Computed values

## TaZr₃Se₈, neutral V_Se (site 3 of 4) in a sheet, cell size N_atoms = 36
HSE results
remark: doubtful
electron work function: 4.92 eV

## CdZrF₆ (cadmium hexafluorozirconate) (Fm3̄m, No. 225), (001) surface plane, 8.4 Å slab
WC results
remark: doubtful: it includes the strain energy of another functional's geometry
surface formation energy: 0.28 J/m2

## Hf4FeSi (P4/mcc), (101) surface, 6.1 Å film
GAM results
remark: doubtful: it includes the strain energy of another functional's geometry
surface formation energy: 2.49 J/m2

## Ga₄YMg₂ (C2/c, No. 15), (001) surface plane, 8.7 Å slab
r²SCAN results
mean density of states in a window of roughly ±0.2 eV centred on EF: 0.488 states/eV per atom

## SnInAu₂, (100) slab, thickness ≈ 8 Å, indexed as {11-20} in the underlying hexagonal cell, Bi substituted for the outermost In
BEEF-vdW results
calculated energy gap: 0.00 eV

## Rh₂ZrSc (Fm3̄m, No. 225), (110) surface plane, 6.8 Å slab
GGA-PBEsol results
mean density of states in a window of roughly ±0.2 eV centred on EF: 0.761 states/eV per atom

## BiSnAg (I4mm, No. 107), (100) surface plane, 8.4 Å slab
HISS results
electron work function: 4.21 eV

## Pt2NiCu5 (Pbam)
GGA-PBEsol results
mean density of states in a window of roughly ±0.4 eV centred on EF: 0.808 states/eV per atom

## AgP₃O₈ (C2/m, No. 12), (110) surface plane, 8.2 Å slab
mBEEF results
calculated energy gap: 3.74 eV

## RbLiZnO2 (C2/m), (110) surface, 12.7 Å film
GAM results
CBM depth below vacuum: 1.71 eV

## AgC4N3 (Ima2), Pb substituting for Ag, 1 in 4
HSE06+D3(BJ) results
calculated largest energy gap near the Fermi level: 2.773 eV
calculated energy gap between occupied and unoccupied states: 1.206 eV
M_tot per cell: 1 μ_B
maximum site-projected spin moment: 0.295 μ_B

## CdGa2HfO6 (P-3m1), (11-20) surface, 6.8 Å film
SevenNet-0 (machine-learned potential) results
surface formation energy: 0.71 J/m2

## Co3Zn (P4/mmm), (110) surface, 3.6 Å film
SOGGA results
electron work function: 4.53 eV

## NiCoAs (P6̄2m, No. 189), neutral V_Co, cell size N_atoms = 27
r²SCAN results
mean outward relaxation of the nearest neighbours around the defect: 0.016 Å
maximum atomic displacement in the host lattice: 0.138 Å

## TaNb5As3P3 (Imm2), neutral P vacancy (site 1 of 3), 48-atom cell
HSE results
mean density of states in a window of roughly ±0.4 eV centred on EF: 0.224 states/eV per atom

## HfPt2Au (P4/mmm), (110) surface, 9.7 Å film
HSE results
mean density of states in a window of roughly ±0.2 eV centred on EF: 0.327 states/eV per atom

## Bi₃Na₄Rb₈As (Imm2, No. 44)
r²SCAN results
heat of formation: -0.49 eV atom⁻¹

## ordered MgIn₀.₅Ga₀.₅ (P4/mmm, No. 123), Zn_In, 8.33% Zn substitution
HSEsol results
remark: doubtful
mean density of states in a window of roughly ±0.4 eV centred on EF: 0.297 states/eV per atom

## Ga6NAs4Sb (Cm), neutral H interstitial, 36-atom cell
GGA-PBEsol results
mean density of states in a window of roughly ±0.4 eV centred on EF: 0.088 states/eV per atom

## SrMgP2O7 (C2)
SevenNet-0+D3(BJ) (machine-learned potential) results
shear sound speed (polycrystalline): 3.582 km/s
θD^el: 516.0 K

## Pt₂MnTa (I4/mmm, No. 139), (100) surface plane, 3.9 Å slab
GGA-PBEsol results
surface formation energy: 2.61 J/m2

## FeBa₃N₃ (P6₃/m, No. 176), O_N, site fraction 1/12
GGA-PBEsol results
substitution energy E_sub: -2.62 eV

## SnInI₃ (C2/m, No. 12)
SOGGA results
remark: doubtful: it includes the strain energy of another functional's geometry
heat of formation: -0.60 eV atom⁻¹

## CuY₃O₆ (P1̄, No. 2), (110) surface plane, 8.6 Å slab
HSE results
VBM depth below vacuum: 6.44 eV